{"compound": "Ba1 Ca1 Fe1 N2", "space_group": "C2/m", "method": "DFT-r2SCAN", "largest atom-resolved magnetic moment [Bohr magnetons]": 2.49, "saturation magnetization [T]": 0.00, "energy advantage of parallel spin alignment over the best alternative arrangement [meV per magnetic atom]": -389}